Computed values

Within r²SCAN+rVV10, Pca21 PtGeSe(010) on I-42d CuAlTe2(001) is found to have a shortest distance across of 2.31 Å and an interface dipole of -0.427 eV.